Calculated properties

HSE06 on r2SCAN geometries run on amorphous phase of In-Ga-Zn-O with 5:1:6 cation stoichiometry, In atom (bonded to 6 O; 3.38 Å from the defect) at an O vacancy holding one H (charge +1; as H on metal; the missing O was bonded to 2 In and 2 Zn; nearest metals In at 1.8 Å, In at 2.1 Å, Zn at 2.4 Å, Zn at 2.7 Å and Zn at 2.9 Å) (remark: such values missed their lab check, which had only other elements; a learned potential made the glass; includes a lasting rearrangement of the glass; the sign means little, as η is near 1) finished: quadrupole coupling C_Q of ¹¹⁵In = -117 MHz
binary-encounter-Bethe (BEB) theory on G0W0 levels//ωB97X-D3(BJ) run on gaseous SiH3(NEt2), name: (diethylamino)silane (remark: this method missed its lab check) finished: peak total electron-impact ionization cross section = 18.6 Å²
r2SCAN+rVV10 run on one Ne atom on free-standing monolayer 1H-MoS2 with a vacancy of one Mo and three of its S neighbours (cut from the upper face), permeation TS (remark: the defect has reconstructed, with an atom moved to another site) finished: height above the sheet's mid-plane = -0.32 Å, lateral distance from the defect's centre = 0.40 Å, Bader charge of Ne = -0.09 e, shortest distance from the guest Ne to the sheet's Mo = 2.96 Å, shortest distance from the guest Ne to the sheet's S = 2.58 Å, widening of the opening (mean in-plane move of the nearest Mo atoms away from the guest) = 0.11 Å
r2SCAN+rVV10 on rev-vdW-DF2 geometries run on bare hexagonal La2O3(0001), ordered monolayer of the phosphonic acid C12H27O3P (R-PO(OH)2 → RPO3H* + H*, R = dodecyl, H* on a surface anion), Γ = 2.99 molecules nm⁻², 2/cell (remark: this kind of calculation missed its lab check; such changes were mostly too negative; protons moved, so the layer isn't quite the equation's product; includes a rearrangement of the surface) finished: change in work function on coating (the step in the vacuum level, with no band bending) = -0.51 eV
HSE06 run on sapphire (alumina), pair made of a substitutional hafnium impurity at the aluminum site and an oxygen-site vacancy, charge -2, spin 1/2, about C1 symmetry, nucleus: O with 4 Al at 1.86 to 2.03 Å, 3.39 Å from the atom with the most spin finished: principal ¹⁷O hyperfine value (smallest in size) = -42.8 MHz, principal ¹⁷O hyperfine value (middle in size) = -43.0 MHz, principal ¹⁷O hyperfine value (largest in size) = -57.4 MHz, core-polarization part of the isotropic ¹⁷O hyperfine coupling = 3.06 MHz
rev-vdW-DF2 run on IrF6* + B* → IrF5* + BF* on Ir(100) (remark: this method missed its lab check) finished: activation barrier from the separately adsorbed reactants = 0.65 eV
DD-r2SCAN run on germanium (Ge), pair made of aluminum on a lattice site and nitrogen on a lattice site, total spin moment of 0 μB in the 0 charge state and 1 μB in the -1 charge state (remark: one charge is never the lowest (negative U); such barriers missed their lab check, and real ones can be far lower) finished: classical capture barrier from the configuration-coordinate curves (hole capture at charge -1) = 0.00 eV
harmonic transition-state theory on rev-vdW-DF2 run on the reaction ScCp3* → ScCp2* + (Cp)* on Al/Sc-terminated Al3Sc(111) precovered with 6.9 CH3 per nm², 2.03 nm² cell (remark: this method missed its lab check on clean surfaces' barriers; the surface itself rearranges; the layer rearranges into a higher form than its reference, and a lower one may exist; only an estimate, as no saddle converged; may be too fast, as any rise to the separated fragments isn't counted) finished: log10 of the forward rate constant in s⁻¹ (200 °C) = 3.6, log10 of the forward rate constant in s⁻¹ (300 °C) = 5.0, log10 of the forward rate constant in s⁻¹ (400 °C) = 6.0
rev-vdW-DF2 run on bare MgO(100) surface, ordered monolayer of the alcohol C4H10O (R-OH → RO* + H*, R = butyl, H* on a surface anion), Γ = 4.55 molecules nm⁻², 2/cell (remark: not checked against measurements; protons moved, so the layer isn't quite the equation's product) finished: reaction energy per molecule (from the uncoated surface and the gas, negative if favourable) = -1.03 eV, reaction energy per area (from the uncoated surface and the gas, negative if favourable) = -4.7 eV/nm²
r2SCAN with HSE06 band edges run on zinc-blende aluminum phosphide (space group F-43m, #216), substitutional lead impurity at the aluminum site, atoms exchanged with reservoirs of the pure elements (remark: not checked against measurements) finished: formation energy with Fermi level in mid gap = 2.18 eV, most stable charge with Fermi level in mid gap = 1 e
r2SCAN+rVV10 run on zinc blende GaN with Sr on 4.17% of the cation sites and Ti on 4.17% of the cation sites, stress-free, one quasi-random Ga44Sr2Ti2N48 cell finished: mean Bader charge of Ga = 1.64 e, mean Bader charge of Ti = 2.03 e, mean Bader charge of Sr = 1.41 e, mean Bader charge of N = -1.65 e
r2SCAN+rVV10 run on F/Ru(10-10) with 13.1 F atoms nm⁻² adsorbed on the originally clean surface, simulation cell with a 0.92 nm² cross-section parallel to the surface (remark: r2SCAN+rVV10's magnetism here may be an artefact) finished: number of broken back bonds in the cell = 0
optB88-vdW//rev-vdW-DF2 run on bond scission of adsorbed CF2O that gives CFO* and F* on rhodium (100) (remark: the same calculation in rev-vdW-DF2 missed its lab check) finished: activation barrier from the adsorbed reactant = 0.10 eV, energy of the transition state relative to the gas-phase reactant = -0.69 eV
r2SCAN on HSE06 geometries run on baddeleyite (zirconia), substitutional chromium impurity at the zirconium site, charge -2, spin 2, about C1 symmetry, nucleus: O with 3 Zr at 2.07 to 2.16 Å, 2.78 Å from the atom with the most spin (remark: in a test radical the isotropic part was over 25% off the all-electron value) finished: isotropic ¹⁷O hyperfine coupling a = -5.18 MHz, axial ¹⁷O hyperfine coupling b (A∥ = a + 2b) = -0.74 MHz
LAK on r2SCAN geometries run on amorphous phase of In-Ga-Zn-O with 1:3:2 cation stoichiometry, O atom (bonded to 1 In, 1 Ga and 2 Zn; 3.85 Å from the defect) at interstitial H (charge -1; as a hydroxyl; nearest metals Ga at 2.3 Å, Zn at 2.5 Å, Zn at 3.0 Å, In at 3.2 Å and Zn at 3.4 Å) (remark: such values missed their lab check; a learned potential made the glass; metals trap two of the electrons, and in HSE06 such forms are almost never as stable as charge +1) finished: quadrupole coupling C_Q of ¹⁷O = 3.62 MHz
HSE06 on r2SCAN geometries run on non-crystalline In-Zn oxide of metal composition In:Zn = 2:1, In atom (bonded to 5 O; 3.14 Å from the defect) at an O vacancy (charge +2; the missing O was bonded to 2 In and 1 Zn; nearest metals In at 2.4 Å, Zn at 2.6 Å, In at 2.8 Å, In at 3.0 Å and In at 3.1 Å) (remark: such values missed their lab check, which had only other elements; a learned potential made the glass) finished: quadrupole coupling C_Q of ¹¹⁵In = 272 MHz